Computed values

* ordered Ga0.5Al0.5P0.5Sb0.5 (R3m): MACE-MPA-0 (machine-learned potential) frequency of the lowest Γ-point optical mode (negative values denote imaginary frequencies) 70.62 cm^-1
* La2NiAlO6 (P4/mmm): PET-OMat-S (machine-learned potential) frequency of the lowest Γ-point optical mode (negative values denote imaginary frequencies) 73.95 cm^-1
* MgAl2HfO6 (R32): MACE-MPA-0 (machine-learned potential) frequency of the lowest Γ-point optical mode (negative values denote imaginary frequencies) -192.2 cm^-1
* hafnium germanate (R-3m): MACE-MPA-0 (machine-learned potential) frequency of the lowest Γ-point optical mode (negative values denote imaginary frequencies) -83.73 cm^-1
* ordered Ge0.5Si0.5C (P3m1): DFT-LDA frequency of the lowest Γ-point optical mode (negative values denote imaginary frequencies) 205.9 cm^-1
* thallium thiogallate, nanosheet, in-plane strain: -1%, biaxial: PET-MAD-S 1.6 (machine-learned potential) frequency of the lowest Γ-point optical mode (negative values denote imaginary frequencies) 47.10 cm^-1
* KLaZr2O6 (P4/mmm), using the KLaTi2O6 cell parameters: GGA-PBEsol frequency of the lowest Γ-point optical mode (negative values denote imaginary frequencies) -178.3 cm^-1, mean high-frequency relative permittivity 4.789, n∞ (orientational average) 2.188, optical birefringence (extraordinary minus ordinary) -0.055
* PbSi2C3 (P3m1): GGA-PBEsol frequency of the lowest Γ-point optical mode (negative values denote imaginary frequencies) 103.8 cm^-1